Calculated properties

r2SCAN+rVV10 gives tetragonal KSr2Mg2S2F5 (I4/mmm) a calculated band gap of 3.38 eV.
HSE predicts that monoclinic Si6C6H7 (Cc) has a calculated band gap of 3.58 eV.
HSE gives triclinic Mg4HfSn4GeF30 (P-1) a calculated band gap of 4.75 eV.
HSE predicts that monoclinic CaBiZnVO6 (P21) has a calculated band gap of 3.01 eV.
HSE gives monoclinic LiCu3Cd6Ga4S14 (C2) a calculated band gap of 1.63 eV.
HSE gives monoclinic Y2MgGeO6 (P21/c) a calculated band gap of 6.77 eV.
r²SCAN predicts that tetragonal AcW2Si2C (P4/mmm) has a calculated band gap of 0.00 eV.
PBE0 gives triclinic Y7GeSi8O27N (P1) a calculated band gap of 5.35 eV.
r²SCAN gives orthorhombic Nb3N5 (Cmcm) a calculated band gap of 1.11 eV.
HSE gives monoclinic NaLiBi2Se4 (P2/m) a calculated band gap of 1.65 eV.
r2SCAN+rVV10 gives AlSiAs4Te3 (P-3) a calculated band gap of 1.18 eV.
HSE gives monoclinic Cu2CdSiTeS3 (Cm) a calculated band gap of 1.73 eV.